Simulation summary

initially clean W(110) surface with F at a coverage of 7.1 × 10¹⁴ cm⁻², recoil ejection of WF from the surface, WF kicked as a unit along the outward surface normal, shared ligands included, bound by 10 W-W, 1 W-F and 1 F-W bonds, W 1.55 Å below the topmost atom, 0.85 nm² supercell, T = 0 K, one 11.99 eV recoil trajectory
functional: r²SCAN molecular dynamics
PE gain (t = 16.02 fs): 1.34 eV
PE gain (t = 33.33 fs): 3.21 eV
PE gain (t = 51.21 fs): 4.80 eV
PE gain (t = 74.23 fs): 6.23 eV
PE gain (t = 100.27 fs): 7.39 eV
PE gain (t = 134.67 fs): 8.64 eV

wurtzite AlN (space group P63mc), interstitial Ru, charge +2, no free-carrier scattering, 1e20 defects/cm³, averaged over directions
functional: PBEsol (partly with r²SCAN force constants) + T-matrix and Boltzmann transport
remark: the same calculation in r2SCAN missed its lab check on dopants that give free carriers; the defect's scattering is probably a little low
drop in κ$_{lat}$ at room temperature: 66 %
defect contribution to the thermal resistivity at room temperature: 6.2 m K/kW

zircon-type hafnium(IV) silicate, substitutional Sn on the Hf site ($\mathrm{Sn_{Hf}}$), charge +1, spin 1/2, about C1 symmetry, nucleus: Sn with 7 O at 2.04 to 2.22 Å, part of the defect, 2.81 Å from the atom with the most spin
functional: PBEsol on HSE06 geometries
remark: the isotropic part lacks core polarization
¹¹⁹Sn isotropic hyperfine parameter: 21.8 MHz
anisotropic ¹¹⁹Sn hyperfine coupling constant b (A∥ = a + 2b): 1.29 MHz

Ga$_2$O$_3$ (amorphous), O atom (bonded to 3 Ga; 2.77 Å from the defect) at an O vacancy holding one H (charge -1; as H on metal; the missing O was bonded to 3 Ga; nearest metals Ga at 1.6 Å, Ga at 1.9 Å, Ga at 2.1 Å, Ga at 3.2 Å and Ga at 3.4 Å)
functional: DFT (r2SCAN)
remark: not checked against measurements; a learned potential made the glass; metals trap two of the electrons; without the cell's charged background, about 0.2 eV higher per unit of positive charge; with the core hole its sign may differ
ΔE$_B$(O 1s, initial state) with respect to the pristine-film O average: 0.25 eV
initial-state oxygen 1s core-electron binding energy minus that of the same atom without the defect: -0.13 eV

rhombohedral LaAlO3 (space group R-3c), N on O's site next to N on O's site, charge +2, C1 symmetry, atom: the other of the defect's two N, with 1 N, 1 Al and 2 La as neighbours
functional: DFT (r2SCAN)
single-atom spring constant k$_{max}$ along the stiffest direction with all other atoms clamped: 50.5 eV/Å²
on-site force constant along the intermediate principal axis (all other atoms fixed): 15.9 eV/Å²
on-site force constant along the softest direction (all other atoms fixed): 12.4 eV/Å²

cubic Y2O3 (space group Ia-3), N on O's site next to a vacancy of Y, charge +1, spin 1/2, on the Y site with 6 O at a mean 2.28 Å, about C1 symmetry, nucleus: O with 4 Y at 2.23 to 2.33 Å, 3.14 Å from the atom with the most spin
functional: r²SCAN on HSE06 geometries
remark: in a test radical the isotropic part was over 25% off the all-electron value
¹⁷O A$_{iso}$: -2.45 MHz
anisotropic part b of the ¹⁷O hyperfine interaction (A∥ = a$_{iso}$ + 2b): -1.32 MHz

NH$_2$-treated Ga dangling bond (N3 back-bonded) near the SiO$_2$/GaN interface on the polar faces, interface 1 (SiO$_2$ on Ga-polar GaN(0001)), 0.6 Å into the GaN
functional: HISS
remark: one site in one model; a metastable level in HSE06; a lower structure may be missing; the passivant also bonds to other atoms; its depth differs with its charge; the same calculation in HSE06 missed its lab check
Fermi level position above the GaN VBM where the stable charge state changes between +2 and +1: 1.45 eV
Fermi level position above the GaN VBM where the stable charge state changes between +1 and 0: 0.66 eV

anatase TiO2 (space group I41/amd), Y on Ti's site next to Y on Ti's site, charge -1, spin 1/2, about C1 symmetry, nucleus: O with 3 Ti at 1.93 to 1.97 Å, 2.76 Å from the atom with the most spin, mean of 2 alike
functional: r²SCAN on HSE06 geometries
remark: in a test radical the isotropic part was over 25% off the all-electron value
¹⁷O A$_{iso}$: -7.31 MHz
anisotropic part b of the ¹⁷O hyperfine interaction (A∥ = a$_{iso}$ + 2b): -4.90 MHz

decomposition of surface-bound CH$_3$N(CH$_3$)CH$_2$CHN(CH$_3$)CH$_3$ to surface-bound CH$_3$N(CH$_3$)CHCH$_2$ and N(CH$_3$)$_2$ on aluminum-terminated NiAl(100)
functional: harmonic transition-state theory on r²SCAN+rVV10//rev-vdW-DF2
remark: the same calculation in rev-vdW-DF2 missed its lab check on barriers
log10(k$_1$/s⁻¹), forward step, T = 200 °C: 5.6
log10(k$_1$/s⁻¹), forward step, T = 300 °C: 7.1
log10(k$_1$/s⁻¹), forward step, T = 400 °C: 8.1
log10 of the backward rate constant in site⁻¹ s⁻¹ at 300 °C and unit coverages: -8.4

amorphous In-Ga-Zn oxide (In:Ga:Zn = 1:1:2), O atom (bonded to 1 In, 1 Ga and 1 Zn; 2.51 Å from the defect) at an O vacancy holding one H (charge -1; as H on metal; the missing O was bonded to 1 In, 1 Ga and 1 Zn; nearest metals Ga at 1.7 Å, In at 2.2 Å, Zn at 2.4 Å, Zn at 3.1 Å and Zn at 3.2 Å)
functional: LAK on r²SCAN geometries
remark: such values missed their lab check; a learned potential made the glass; it may ionize in a larger cell; metals trap two of the electrons, and in HSE06 such forms are almost never as stable as charge +1
¹⁷O quadrupolar coupling constant C_Q: 4.79 MHz

clean Mo(110) surface, band of the C-H stretch of CH3 bonded to N (the lower in wavenumber of 2 such; 2 modes per cell) at the reacting site before the step NMe2* → NMe* + CH3* (earlier: NMe2 is adsorbed alone), in-plane cell area of 1.1 nm²
functional: r²SCAN+rVV10
remark: not checked against measurements
IR band intensity per simulation cell (electric field along the surface normal): 13 km/mol

low-cristobalite SiO$_2$(101) (single-silanol coverage: 4.9 nm⁻²), band of the Si-O stretch of O bonded to Hf and Si (mixed with the Hf-O stretch of O bonded to Hf and Si; one mode per cell) at the reacting site after the step O-HfBr3* + H → O-HfBr2* + HBr (earlier: HfBr4 binds at O-H and loses Br as HBr), in-plane cell area of 1.6 nm²
functional: r²SCAN+rVV10
remark: not checked against measurements; the product may have lower forms
IR band intensity per simulation cell (electric field along the surface normal): 300 km/mol